a Ge dangling bond (backed by two Si and one Ge) near the interface of SiO2 on relaxed Si0.5Ge0.5(001), 1.4 Å into the Si0.5Ge0.5 from interface 1 | DFT (r2SCAN) (remark: one site in one model; one charge is only metastable; the same calculation in HSE06 failed its lab check on Si and SiC) | +1/0 trap level above the Si₀.₅Ge₀.₅ valence band edge -0.22 eV